Compound & Space group & Case & Theory & Remark & Defect formation energy [eV] \\
\hline
Ga$_{6}$Te$_{3}$Se$_{2}$S & Cm & neutral V$_\text{Ga}$ (site 2 of 6), 36-atom cell, from the pure elements & rVV10 & - & 2.0 \\
magnesium cadmium mercury telluride (MgCd$_{2}$HgTe$_{4}$) & I$\bar{4}$2m & neutral Cd$_\text{i}$, 40-atom cell, from the pure elements & r2SCAN & - & 1.9 \\
SrLaAgS$_{2}$Te & Cmcm & neutral V$_\text{Te}$, 36-atom cell, from the pure elements & PBEsol & - & 2.2 \\
MgH4O2At2 & C2/m & neutral O vacancy, 36-atom cell, from the pure elements & r2SCAN & - & 3.7 \\
LaIr2CoAl4 & R-3m & neutral Al vacancy (13-fold site), 32-atom cell, from the pure elements & vdW-DF & doubtful: it includes the strain energy of another functional's geometry & 3.0 \\
Ga$_{6}$N$_{3}$P$_{2}$As & Pm & neutral V$_\text{Ga}$ (site 4 of 6), 24-atom cell, from the pure elements & OFR2 & doubtful: it includes the strain energy of another functional's geometry & 3.1 \\
MnPd14Au & P4/mmm & neutral Pd vacancy (site 2 of 5), 32-atom cell, from the pure elements & PBEsol & - & 1.3 \\
Zr2TaC2 & C2/c & neutral Zr vacancy (site 2 of 2), 30-atom cell, from the pure elements & PBEsol & - & 5.7 \\
HfTiMoCu & P4mm & neutral Mo vacancy, 32-atom cell, from the pure elements & PBEsol & - & 2.1 \\
Sc-Al compound Sc$_{5}$Al$_{3}$ & P4/mmm & neutral V$_\text{Al}$ (site 2 of 2), 32-atom cell, Sc-rich & PBEsol & - & 1.4 \\
Sr2ScSbO6 & I4/m & neutral Sb-on-Sr antisite, 30-atom cell, from the pure elements & r2SCAN+D3(BJ) & - & 7.3 \\
Mg-La-Al compound Mg$_{4}$La$_{5}$Al & P4/mmm & neutral Mg$_\text{Al}$, 40-atom cell, from the pure elements & r2SCAN & - & 0.5 \\
Ba2TiNbO6 & Fm-3m & neutral Ba interstitial, 30-atom cell, from the pure elements & HSE06 & doubtful: it includes the strain energy of another functional's geometry & 10.9 \\
francium thallium tantalum oxide (Fr$_{2}$TlTaO$_{4}$) & Imm2 & neutral V$_\text{Ta}$, 32-atom cell, from the pure elements & HSE06 & doubtful: it includes the strain energy of another functional's geometry & 17.0 \\
Ti$_{3}$VGeSi$_{7}$ & P2 & neutral Vac$_\text{Ti}$ (next to 10 Si), 36-atom cell, from the pure elements & r2SCAN+SOC & doubtful: it includes the strain energy of another functional's geometry & 4.0 \\
La-Zn-Al compound LaZn$_{2}$Al$_{2}$ & I4/mmm & neutral V$_\text{Al}$, 25-atom cell, from the pure elements & PBEsol & - & 2.0 \\
barium magnesium platinum silicide (BaMg$_{2}$PtSi) & I4mm & neutral V$_\text{Mg}$, 25-atom cell, from the pure elements & r2SCAN & - & 1.9 \\
ZnIn$_{2}$SSe$_{3}$ & P1 & neutral V$_\text{S}$, 35-atom cell, from the pure elements & PBEsol & - & 2.0 \\
Sn$_{4}$S$_{5}$Te$_{3}$ & P3m1 & neutral V$_\text{S}$ (site 3 of 5), 36-atom cell, from the pure elements & r2SCAN+D3(BJ)+SOC & doubtful: it includes the strain energy of another functional's geometry & 2.6 \\
lead zirconium titanium oxide (Pb$_{3}$Zr$_{2}$TiO$_{9}$) & P3m1 & neutral Ti$_\text{Pb}$ (site 2 of 3), 30-atom cell, from the pure elements & r2SCAN & - & -0.5 \\
Sc-Ti-Ir compound Sc$_{3}$TiIr$_{4}$ & P4/mmm & neutral V$_\text{Ir}$ (next to 6 Ir, 4 Sc and 4 Ti), 32-atom cell, from the pure elements & PET-OMat-S (machine-learned potential) & - & 2.1 \\
magnesium gallium aluminum nitride (Mg$_{3}$GaAlN$_{4}$) & Cc & neutral V$_\text{Ga}$, 36-atom cell, from the pure elements & BEEF-vdW & doubtful: it includes the strain energy of another functional's geometry & 4.5 \\
hafnium tantalum nitride (HfTa$_{3}$N$_{6}$) & P2$_{1}$/m & neutral V$_\text{Ta}$ (site 1 of 3), 40-atom cell, from the pure elements & r2SCAN & - & 6.3 \\
strontium nickel gold nitride (Sr$_{2}$NiAuN) & P4/mmm & neutral V$_\text{N}$, 30-atom cell, from the pure elements & PET-OMat-S (machine-learned potential) & - & 2.6 \\